Task: estimate the PBE+D4 result for Al3GaN4 (Pm).
Answer: CBM effective mass 0.28 m_0

Task: estimate the LDA result for H3ISr2 (P-3m1) (+2% [1-100] uniaxial strain, lateral dimensions fixed) (remark: doubtful).
Answer: CBM effective mass 0.71 m_0

Task: estimate the PBEsol result for KI (Fm-3m) (at 1.5 GPa).
Answer: CBM effective mass 0.30 m_0
As measured, KI (Fm-3m) at ambient pressure has an electron mass of 0.536 m_e (polaron mass, low temperature, cyclotron resonance).

Task: estimate the PBEsol result for S3SeSn4 (Pm).
Answer: CBM effective mass 0.21 m_0

Task: estimate the LDA+U result for grattarolaite (Fe3O7P) (R3m) ((0001) plane strained biaxially by +2.4%, remaining dimensions unchanged) (remark: not the ground state; doubtful).
Answer: CBM effective mass 2.78 m_0

Task: estimate the PBEsol result for AlN2Y (P-6m2).
Answer: CBM effective mass 0.14 m_0

Q: What does PBE give for Mg2Zn3S4Se (R3m)?
A: The CBM effective mass is 0.19 m_0.

Task: estimate the LDA result for Ge2O6Sn (C2) ((010) plane strained biaxially by +2%, remaining dimensions unchanged) (remark: doubtful: it relaxed to a cell whose proportions differ from the given one's by over 8%).
Answer: CBM effective mass 0.36 m_0